| compound | space group | theory | calculated direct band gap [eV] | bandgap calculated with spin–orbit coupling (SOC) [eV] | calculated Eg^dir (with SOC) [eV] |
|---|---|---|---|---|---|
| BaYCuTeSe2 | Cmcm | HSE06 | 1.65 | 1.32 | 1.50 |